{"formula": "amorphous InGaZnO4 of low density (4.75 g/cm³)", "case": "O atom (bonded to 1 In and 2 Ga; 2.45 Å from the defect) at an O vacancy (charge 0; the missing O was bonded to 1 In and 2 Ga; nearest metals Ga at 1.5 Å, In at 1.9 Å, Ga at 2.7 Å, Zn at 3.2 Å and Zn at 3.3 Å)", "xc": "DFT-r2SCAN", "remark": "such values missed their lab check; a learned potential made the glass", "¹⁷O QCC (C_Q) [MHz]": 5.33, "asymmetry parameter of the nuclear quadrupole interaction": 0.48}